{"compound": "Bi4PO4I", "space_group": "C2/m", "system": "+2% biaxial strain in the (010) plane, other dimensions held", "method": "PBEsol", "remark": "doubtful", "harmonic mean of the directional hole effective masses [m₀]": 0.519}
{"compound": "orthorhombic Na2LiS3", "space_group": "Amm2, No. 38", "system": "+2% equibiaxial strain in (001)", "method": "r²SCAN", "harmonic mean of the directional hole effective masses [m₀]": 0.896}
{"compound": "titanium(II) bromide (TiBr2)", "system": "2D form, -1.2% uniaxial strain along the shortest lattice vector", "method": "r²SCAN+rVV10", "harmonic mean of the directional hole effective masses [m₀]": 1.992, "E(ε) − E(0) [meV per atom]": 1.303, "σ2D (uniaxial, tensile positive) [N/m]": -0.946}
{"compound": "rhombohedral SrPbTiSnO6", "space_group": "R3m, No. 160", "system": "uniaxial [0001] strain of +1.5%, laterally clamped", "method": "PBE", "remark": "doubtful", "harmonic mean of the directional hole effective masses [m₀]": 1.375}
{"compound": "orthorhombic carbon dioxide (CO2)", "space_group": "C2221, No. 20", "method": "PBEsol", "remark": "doubtful", "harmonic mean of the directional hole effective masses [m₀]": 2.253}
{"compound": "tetragonal bismuth orthoniobate (BiNbO4)", "space_group": "P-4m2, No. 115", "method": "WC", "harmonic mean of the directional hole effective masses [m₀]": 0.636}
{"compound": "monoclinic YAlTaNbO8", "space_group": "P2, No. 3", "system": "[010] axis strained uniaxially by +2%", "method": "PBE", "harmonic mean of the directional hole effective masses [m₀]": 1.797, "E(ε) − E(0) [meV per atom]": 1.791, "uniaxial stress σ (positive in tension) [GPa]": 2.576}
{"compound": "cubic SnC7", "space_group": "P-43m, No. 215", "method": "LDA", "harmonic mean of the directional hole effective masses [m₀]": 0.373}
{"compound": "Mg2CdZnO4", "space_group": "P4mm", "method": "PBEsol", "harmonic mean of the directional hole effective masses [m₀]": 0.655, "Voigt–Reuss–Hill shear modulus [GPa]": 69.82, "E_VRH [GPa]": 182.3, "second-order elastic constant C11 [GPa]": 273.9, "second-order elastic constant C12 [GPa]": 92.34}
{"compound": "monoclinic zirconium(IV) bromide (ZrBr4)", "space_group": "P2/c, No. 13", "system": "+1.5% equibiaxial strain in (001)", "method": "rev-vdW-DF2", "remark": "doubtful", "harmonic mean of the directional hole effective masses [m₀]": 1.151}
{"compound": "cubic GeC7", "space_group": "P-43m, No. 215", "system": "-1% equibiaxial strain in (001)", "method": "GFN1-xTB (tight binding)", "harmonic mean of the directional hole effective masses [m₀]": 0.460, "E(ε) − E(0) [meV per atom]": 3.504, "mean in-plane normal stress in the tension-positive convention [GPa]": -7.959}
{"compound": "orthorhombic Sr2In2O5", "space_group": "Ima2, No. 46", "system": "lattice fixed to that of Ba2In2O5", "method": "r²SCAN", "remark": "doubtful", "harmonic mean of the directional hole effective masses [m₀]": 0.742}
{"compound": "orthorhombic germanium(II) selenide", "system": "uniaxial [001] strain of +1.5%, laterally clamped", "method": "rev-vdW-DF2", "harmonic mean of the directional hole effective masses [m₀]": 0.377}
{"compound": "orthorhombic ordered Si0.75Ge0.25O2", "space_group": "Pmmm, No. 47", "system": "uniaxial [100] strain of +1.5%, laterally clamped", "method": "GLLB-SC", "harmonic mean of the directional hole effective masses [m₀]": 1.516}
{"compound": "Sn3GeSi2N8", "space_group": "C2", "system": "+1.6% uniaxial strain along [010], other dimensions held", "method": "WC", "harmonic mean of the directional hole effective masses [m₀]": 1.572}
{"compound": "rhombohedral GaMgInO4", "space_group": "R3m, No. 160", "system": "pressure: 7.5 GPa", "method": "PBEsol", "remark": "doubtful", "harmonic mean of the directional hole effective masses [m₀]": 2.469}
{"compound": "rhombohedral ScYBiAlO6", "space_group": "R3, No. 146", "method": "PBE", "harmonic mean of the directional hole effective masses [m₀]": 3.450, "Voigt–Reuss–Hill shear modulus [GPa]": 62.46, "E_VRH [GPa]": 163.9, "second-order elastic constant C11 [GPa]": 264.5, "second-order elastic constant C12 [GPa]": 135.2}
{"compound": "β-copper tetraiodomercurate", "method": "GFN1-xTB (tight binding)", "harmonic mean of the directional hole effective masses [m₀]": 1.362}
{"compound": "GaAlP2", "space_group": "P3m1", "system": "-0.5% uniaxial strain along [0001]", "method": "PBE+D3(BJ)", "harmonic mean of the directional hole effective masses [m₀]": 0.337, "E(ε) − E(0) [meV per atom]": 0.276, "uniaxial stress σ (positive in tension) [GPa]": -0.845}
{"compound": "ZrSn2S6", "space_group": "C2/m", "system": "-1.5% biaxial strain in the (001) plane", "method": "GLLB-SC", "harmonic mean of the directional hole effective masses [m₀]": 0.807}
{"compound": "orthorhombic La2YTaO7", "space_group": "Cmmm, No. 65", "method": "SCAN", "harmonic mean of the directional hole effective masses [m₀]": 2.043}
{"compound": "monoclinic ordered Zn3Ga0.5Al1.5O6", "space_group": "Cm, No. 8", "method": "PBE", "harmonic mean of the directional hole effective masses [m₀]": 1.152}
{"compound": "monoclinic Na3Li3CdBr8", "space_group": "C2/m, No. 12", "system": "+1.5% equibiaxial strain in (100)", "method": "PBEsol", "remark": "doubtful", "harmonic mean of the directional hole effective masses [m₀]": 1.419}
{"compound": "cubic ordered AlSb0.75P0.25", "space_group": "P-43m, No. 215", "system": "[111] axis strained uniaxially by +3%", "method": "PBE+D3", "harmonic mean of the directional hole effective masses [m₀]": 0.189, "E(ε) − E(0) [meV per atom]": 7.254, "uniaxial stress σ (positive in tension) [GPa]": 3.030}